LaInO3 (P21/m) by r²SCAN => calculated band gap 2.9 eV
C16H14F2N2O2 (P-1) by HSE => calculated band gap 4.5 eV
TiBaF6 (R-3m) by HSE => calculated band gap 6.7 eV
CsRhCdH6 (P312) by HSE => calculated band gap 3.4 eV
hexahydroborite (Ca[B(OH)4]2·2H2O) by HSE => calculated band gap 7.5 eV
MgGeBr4 (C2/m) by HSE => calculated band gap 3.3 eV
LuScN2 (R-3m) by HSE => calculated band gap 0.8 eV
Fe2LaSr2O7 (I4/mmm) by r2SCAN+U => calculated band gap 0.0 eV
TlMnAlF6 (P312) by HSE => calculated band gap 5.5 eV
Pb2Mg2NaCs3 (Pm) by HSE => calculated band gap 0.2 eV
TlPb2PuBr8 (P2/m) by HSE => calculated band gap 2.8 eV
TiVSe2I2 (Imm2) by r2SCAN+rVV10 => calculated band gap 0.4 eV
In7CsS9 (Pmmn) by r2SCAN+rVV10 => calculated band gap 2.0 eV
NbAgBaS4 (P21/m) by HSE => calculated band gap 2.6 eV
Mg2ScLa5 (I4/mmm) by r²SCAN => calculated band gap 0.0 eV
BiNa2Cs4P (P-6m2) by HSE => calculated band gap 0.7 eV